formula & symmetry & theory & heat of formation [eV atom⁻¹] \\
\hline
MnFe2Co3 & P-3m1 & DFT (r2SCAN) & -0.2 \\
orthorhombic Ir2Si & #62 & DFT-PBEsol & -0.5 \\
tetragonal Tl2SeBr6 & #87 & HSEsol & -0.5 \\
Cu3SiO4 & Cccm & r2SCAN+U & -1.5 \\